epsilon-Ag2V4O11 (C2/m), interstitial V by r²SCAN with HSE06 band edges (remark: further charges may be stable) -> classical barrier to nonradiative capture (hole capture at charge +4) 0.14 eV, emission peak if radiative (hole capture at charge +4) 0.62 eV
Ca5Si2N6 (C2/m), substitutional iron impurity at the calcium site (FeCa), Wyck. 4i, x/a = 0.09, y/b = 0, z/c = 0.71 by r²SCAN with HSE06 band edges -> classical barrier to nonradiative capture (electron capture at charge +1) 0.23 eV
Ba2BiSbO6 (R-3), substitutional lead impurity at the bismuth site (PbBi) by r²SCAN with HSE06 band edges -> classical barrier to nonradiative capture (electron capture at charge 0) 0.69 eV
In6WO12 (R-3), tungsten antisite on the indium site (WIn) by r²SCAN with HSE06 band edges (remark: further charges may be stable) -> classical barrier to nonradiative capture (hole capture at charge +2) 1.22 eV
YVO4 (Cmcm), yttrium self-interstitial (Y_i) by r²SCAN with HSE06 band edges (remark: further charges may be stable) -> classical barrier to nonradiative capture (hole capture at charge +2) 0.85 eV
Mg2NbN3 (C2/c), magnesium antisite on the niobium site (MgNb) by r²SCAN with HSE06 band edges -> classical barrier to nonradiative capture (electron capture at charge -2) 0.27 eV
BiScO3 (R3c), Sn on Bi's site by r²SCAN with HSE06 band edges -> classical barrier to nonradiative capture (electron capture at charge 0) 0.27 eV
ScVTe2O8 (P21/c), Mo on V's site by r²SCAN+rVV10 with HSE06 band edges -> classical barrier to nonradiative capture (hole capture at charge 0) 1.21 eV
Na2HfSi2O7 (P-1), substitutional niobium impurity at the hafnium site (NbHf) by r²SCAN with HSE06 band edges -> classical barrier to nonradiative capture (hole capture at charge 0) 1.93 eV
karrooite (MgTi2O5) (Cmcm), interstitial O by r²SCAN with HSE06 band edges (remark: further charges may be stable) -> classical barrier to nonradiative capture (electron capture at charge +1) 0.43 eV
HfO2 (Pca21), Fe on Hf's site by r²SCAN with HSE06 band edges -> classical barrier to nonradiative capture (hole capture at charge -2) 2.39 eV
ordered Hf0.5Ti0.5O2 (P-1), substitutional niobium impurity at the hafnium site (NbHf) by r²SCAN with HSE06 band edges -> classical barrier to nonradiative capture (hole capture at charge 0) 4.33 eV
GaNbO4 (C2/m), vacant oxygen site (VO), Wyck. 4i, x/a = 0.14, y/b = 0, z/c = 0.02 by r²SCAN with HSE06 band edges -> classical barrier to nonradiative capture (hole capture at charge 0) 0.29 eV
BiNbO4 (P-1), Sn on Bi's site, site 2i at 0.22 0.17 0.13 by r²SCAN with HSE06 band edges -> classical barrier to nonradiative capture (hole capture at charge -1) 0.32 eV
BaMo3O10 (P21/c), substitutional manganese impurity at the molybdenum site (MnMo), on the 4e position, fractional coordinates 0.35, 0.63, 0.41 by r²SCAN with HSE06 band edges (remark: further charges may be stable) -> classical barrier to nonradiative capture (electron capture at charge +1) 0.31 eV
Nb9O21(PO4) (I-4), Mn on Nb's site, site 8g at 0.11 0.22 -0.01 by r²SCAN with HSE06 band edges (remark: further charges may be stable; By its imaginary polar vibration the perfect crystal would distort at 0 K, and these numbers are for the undistorted form) -> classical barrier to nonradiative capture (hole capture at charge -2) 0.46 eV, emission peak if radiative (hole capture at charge -2) 1.40 eV
CaZn3O4 (Cm), substitutional nickel impurity at the zinc site (NiZn), 2a (0.24, 0, 0.89) by r²SCAN with HSE06 band edges (remark: further charges may be stable) -> classical barrier to nonradiative capture (hole capture at charge 0) 0.34 eV
TlCd(NO2)3 (R3), thallium self-interstitial (Tl_i) by r²SCAN with HSE06 band edges -> classical barrier to nonradiative capture (hole capture at charge 0) 0.44 eV